DFT results

crystal, system, method, remark, result
monoclinic HfO₂(001) slab supported on non-crystalline SiO₂, O atom (bonded to 4 Hf at 2.11 to 2.19 Å; 3.1 Å from the defect's centre; 2.7 Å into the monoclinic HfO2 from the interface) at an O vacancy (charge -2; 3.5 Å into the monoclinic HfO2 from the interface) in a stack, HSE06 ΔSCF, atoms' shifts narrowly missed their lab check; one small model of the interface, O 1s core-level shift (CLS) referenced to the same atom in the defect-free cell -0.70 eV
β-phase ZrF₄(-111), "reaction Zr(C2H5)2* + F* + Zn(C2H5)2(g) → Zr(C2H5)3* + ZnF(C2H5)(g) at a top Zr atom (originally bonded to 6 F), 1.80 nm² supercell", rev-vdW-DF2//r2SCAN+rVV10, not checked against measurements, ΔE of ligand uptake 1.73 eV
Si–N scission by 2 HF(aq) in the Si(CH₃)(OH)₂-NHSiH₃ cluster representing SiCN, "1 M pre-complexed etchant, +3 explicit H2O, associative route", LC-ωPBE-D3(BJ)/SMD//B3LYP-D4, this method missed its lab check; the change with temperature is unreliable; ωB97M-V's Si-N barriers are far below those from measured etch rates, log10 of the Eyring rate constant per bond (s⁻¹) at 80 °C and 1 M preassociated etchant 5.3
amorphous phase of In-Ga-Zn-O with 1:3:6 cation stoichiometry, "O atom (bonded to 1 Ga and 3 Zn; 3.17 Å from the defect) at interstitial H (charge -1; as a hydroxyl; nearest metals Zn at 2.6 Å, Zn at 2.6 Å, Zn at 2.6 Å, Ga at 2.6 Å and Zn at 2.8 Å)", HSE06 on r2SCAN geometries, "such values missed their lab check; a learned potential made the glass; it may ionize in a larger cell; metals trap two of the electrons, and in HSE06 such forms are almost never as stable as charge +1; includes a lasting rearrangement of the glass", nuclear quadrupole coupling constant C_Q of ¹⁷O -2.72 MHz
the reactant complex of the gas-phase protolysis MnCp2 + CH3CH2OH → Mn(CH3CH2O)Cp + CpH, sextet, ωB97X-D3(BJ), -, H–C distance (bond formed in the reaction) 2.35 Å; Mayer bond index of the H-C bond that the reaction creates 0.05
Al2O3 on Al0.25Ga0.75N(0001), N atom (bonded to 2 Al at 1.90 to 1.91 Å and 2 Ga at 1.95 to 1.97 Å; 3.2 Å from the defect's centre; 4.1 Å into the Al0.25Ga0.75N from the interface at the Ga face (0001) of Al0.25Ga0.75N) at an N vacancy (charge +1; 4.0 Å into the Al0.25Ga0.75N from the interface at the Ga face (0001) of Al0.25Ga0.75N) in a stack, r2SCAN ΔSCF on HSE06 geometries, atoms' shifts narrowly missed their lab check; one small model of the interface; the glass has partly ordered, N 1s core-level shift (CLS) referenced to the same atom in the defect-free cell 0.33 eV
ZnTe, "Mg(Zn), charge q = 0, n_def = 1×10²⁰ cm⁻³", r2SCAN + T-matrix and Boltzmann transport, this method missed its lab check; the change in the bonds probably reaches beyond the atoms calculated, "lattice thermal conductivity suppression (1 − κ_L/κ_L,0) at 300 K 10 %; increase in thermal resistivity at 300 K 6.2 m K/kW"
amorphous phase of In-Ga-Zn-O with 3:2:1 cation stoichiometry, "In atom (with a share of the trapped electrons; neighbours O at 2.08, 2.13 and 2.18 Å; nearest metal In at 2.95 Å; 4.0 Å from the defect) at an O vacancy holding one H (charge -1; as H on metal; the missing O was bonded to 2 In, 1 Ga and 1 Zn; nearest metals Ga at 1.9 Å, Zn at 2.1 Å, In at 2.2 Å, In at 2.4 Å and In at 3.6 Å)", r2SCAN ΔSCF, "not checked against measurements; a learned potential made the glass; it may ionize in a larger cell; metals trap two of the electrons, and in HSE06 such forms are almost never as stable as charge +1; without the cell's charged background, about 0.2 eV higher per unit of positive charge", In 3d BE shift vs. mean In BE of the defect-free film -0.80 eV
monoclinic HfO₂, "Ba(Hf)–Ba(Hf) center, lowest formation energy configuration for each q", HSE06, not checked against measurements, "defect relaxation volume in charge state -4 at E_F = E_VBM 22.2 Å3; relaxation volume (charge state -4, electron reservoir at the CBM) 21.9 Å3; linear strain dependence of the formation energy under in-plane biaxial tension on (001), defect charge -4, Fermi level pinned at the valence band edge -833 meV/%; dE_f/dε (uniaxial stress ∥ [100], tensile ε > 0, q = -4, E_F = E_VBM) -226 meV/%"
conversion of surface-bound N₂H₄ to surface-bound NH₂NH and one H adatom on Ir(111) with acac preadsorbed at an areal density of 1.9 nm⁻², "1.61 nm² cell, acac: acetylacetonate", optB88-vdW//rev-vdW-DF2, the same calculation in rev-vdW-DF2 missed its lab check on clean surfaces' barriers, "E_a from the adsorbed reactant 0.76 eV; E_a of the reverse step, with the products adsorbed apart as the reference 0.75 eV"
"second reaction intermediate of aqueous-phase cleavage of SiH₂(SiH₃)-SiH₃, a silicon cluster model, at the Si-Si bond by the OH⁻ anion", "4 further explicit waters, etchant at 1 mol/L, associative path; at this point: with the bond broken and a new group on the center", ωB97M-V/SMD//B3LYP-D4, -, IAO charge on the central Si atom 0.84 e; partial charge on the leaving silicon from intrinsic atomic orbital analysis -0.24 e; Wiberg bond index of the newly formed Si–O bond 0.76
"Si₂Cl₆* ⟶ SiCl₂SiCl₃* + Cl* on a 3.4 nm⁻² Cp-precovered, Si-terminated CoSi₂(111) surface", supercell area of 1.49 nm², rev-vdW-DF2, "this method missed its lab check on clean surfaces' barriers; the surface itself rearranges; the search may have missed a lower arrangement of the layer; the barrier may be too low, as DFT didn't follow the whole path", "E_a from the adsorbed reactant 1.26 eV; E_a,app (from the gas-phase reactant) 0.70 eV"